Q: What does r2SCAN+rVV10//rev-vdW-DF2 give for solid Pd(C8H5F3NO)2 (C8H5F3NO has SMILES [O-]C(=Cc1ccccn1)C(F)(F)F) (crystal of discrete molecules packed in P1̄, 2 f.u. in the primitive cell) (remark: the same calculation in rev-vdW-DF2 missed its lab check on differences between like compounds)?
A: The solid-to-gas enthalpy change at 298 K is 162.5 kJ mol⁻¹.